r²SCAN+rVV10 predicts that Rb2VS3 [Cmcm, no. 63] has a mean V spin magnetic moment including the spin polarization it induces of 1 μ_B. r2SCAN meta-GGA predicts that CrMn2Pt [P4/mmm, no. 123] has a cell volume per atom of 14.4 Å³ per atom. r2SCAN meta-GGA predicts that Ni4AuIn [F-43m, no. 216] has a N_3d(EF) of Ni in states/(eV·Ni atom) of 0.92, a N_5d(EF) of Au in states/(eV·Au atom) of 0.10, a N_5s(EF) of In in states/(eV·In atom) of 0.12 and a N_5p(EF) of In in states/(eV·In atom) of 0.19. r2SCAN meta-GGA gives Zr4InGa [P4/mcc] a zz component of the Zr electric-field-gradient tensor in its principal axis system of 7.89 ×10²¹ V/m², a Zr quadrupolar asymmetry parameter ηQ of 0.29, a magnitude of e²qQ/h at the Zr site of 33.6 MHz, a frequency of the uppermost Zr NQR line of 9.91 MHz, a zz component of the In electric-field-gradient tensor in its principal axis system of 10.6 ×10²¹ V/m² and an In quadrupolar asymmetry parameter ηQ of 0.00. r2SCAN meta-GGA gives K2PuHfS4 [P2/m, no. 10] a magnitude of the Pu spin magnetic moment with spin-orbit coupling of 4.73 μ_B. r2SCAN meta-GGA gives K2Tc3S6 [C2/c] an elastic constant C44 of 26.1 GPa, an elastic constant C55 of 15.6 GPa, an elastic constant C66 of 23.7 GPa, an elastic constant C15 of -1.8 GPa, an elastic constant C25 of 1.4 GPa and an elastic constant C35 of 4.0 GPa. r²SCAN+rVV10 gives La4BiSbSe2 [P2/m, no. 10] a bandgap calculated with spin–orbit coupling (SOC) of 0.00 eV. r2SCAN meta-GGA gives Ba6Ir2In [Immm, no. 71] a ΔHf of -0.25 eV atom⁻¹. r2SCAN meta-GGA gives the 121Sb Mössbauer spectrum of LaRhSbO6 [P312, no. 149] a chemical isomer shift of antimony with respect to InSb of 7.01 mm/s, a quadrupole coupling eQV_zz at the Sb site of -3.21 mm/s, a zz component of the Sb electric-field-gradient tensor in its principal axis system of 7.32 ×10²¹ V/m² and a Sb quadrupolar asymmetry parameter ηQ of 0.16. r²SCAN+U gives RbCo(SeO4)2 [P-1] a cell volume per atom of 15.3 Å³ per atom. r²SCAN+rVV10 predicts that RbHgSnTe3 [Cmcm, no. 63] has an abs. cross section per particle volume (small sphere in water, 400–700 nm) of 8.0 μm²/μm³ and an abs. cross section per particle volume (small sphere in water, 700–1350 nm) of 3.7 μm²/μm³. r²SCAN+U shifted to the HSE06 gap predicts that Ca3Cu2Ni(PO4)4 [P21] has a direct-transition absorption onset at α = 1 × 10⁴ cm⁻¹ of 3.88 eV, a computed E_onset − Eg of 0.10 eV, a direct-transition absorption onset at α = 10 × 10⁴ cm⁻¹ of 4.82 eV, a direct optical absorption coefficient α at λ = 589 nm of 0.00 per μm and an ideal PCE at 0.5 μm absorber thickness (direct transitions only) of 0.1 %.